compound & space group & method & density [g/cm³] & energy above competing phases [meV/atom] & cohesive energy [eV/atom] \\
\hline
Ba2(CO3)(TeO3) & P-1 & DFT-r2SCAN & 4.96 & 13 & 5.36 \\